ScZrS [P4/nmm, tetragonal], indium substitutional on scandium, site fraction 1/8 by r2SCAN → average DOS within approximately ±0.4 eV of the Fermi level 0.705 states/eV per atom
Zr2V3W [R-3m], Nb substituting for Zr, 12.5% Nb by PBEsol → average DOS within approximately ±0.4 eV of the Fermi level 1.327 states/eV per atom
V5Si3 [P63/mcm], Cr substituting for V (8-fold site), 1 in 20 by PBEsol → average DOS within approximately ±0.4 eV of the Fermi level 0.949 states/eV per atom
Y4Rh3Au [P4/mmm], neutral Y vacancy (8-fold site), 32-atom cell by r2SCAN+SOC → average DOS within approximately ±0.4 eV of the Fermi level 0.519 states/eV per atom
AgInSbS4 [Imma], P substituting for S (next to 1 Ag, 1 In and 2 Sb), 1 in 16 by HSEsol (remark: doubtful: the cells may differ in a second way, such as a distortion that only some of them made, so their differences needn't come from the stated change) → average DOS within approximately ±0.4 eV of the Fermi level 0.163 states/eV per atom
Ca2Ir3PdGe4 [P-4m2, tetragonal], neutral native germanium interstitial, calculated in a cell of 30 atoms by HSE06 → average DOS within approximately ±0.4 eV of the Fermi level 0.377 states/eV per atom
Nb2MoSi2 [P4/mbm, tetragonal] by r2SCAN → average DOS within approximately ±0.4 eV of the Fermi level 0.582 states/eV per atom
Ni3Si [Pm-3m] by LDA → average DOS within approximately ±0.4 eV of the Fermi level 0.641 states/eV per atom
Ga3Al5N7As [Cm, monoclinic], neutral gallium vacancy defect (site 1 of 3), calculated in a cell of 32 atoms by revTPSS → average DOS within approximately ±0.4 eV of the Fermi level 0.057 states/eV per atom
Y5Pt2Ag [I4/mcm, tetragonal], neutral platinum vacancy defect, calculated in a cell of 32 atoms by TASK → average DOS within approximately ±0.4 eV of the Fermi level 0.893 states/eV per atom
AgP2F12, freestanding sheet by MS-PBEl (remark: doubtful: the average over energy may be far from the value at the Fermi level itself, and can even change the other way) → average DOS within approximately ±0.4 eV of the Fermi level 0.190 states/eV per atom
Au8Ag3Ga2 [Cmmm], neutral Au interstitial, 26-atom cell by PBEsol → average DOS within approximately ±0.4 eV of the Fermi level 0.295 states/eV per atom
molybdenum phosphide (MoP) [P63/mmc, hexagonal], neutral native phosphorus interstitial, biaxially strained by +1% in the (0001) plane, cell of 36 atoms by PBEsol → average DOS within approximately ±0.4 eV of the Fermi level 0.406 states/eV per atom
MgVGaO4 [Imma, orthorhombic] by r2SCAN (remark: doubtful: the run may have ended in a false, metastable or unconverged electronic or spin state) → average DOS within approximately ±0.4 eV of the Fermi level 0.269 states/eV per atom
Au7Al3 [P63mc, hexagonal], neutral aluminum on the gold site (12-fold site), calculated in a cell of 40 atoms by r2SCAN+SOC → average DOS within approximately ±0.4 eV of the Fermi level 0.285 states/eV per atom
Co2Pd3Si10 [Immm, orthorhombic] by revTPSS → average DOS within approximately ±0.4 eV of the Fermi level 0.212 states/eV per atom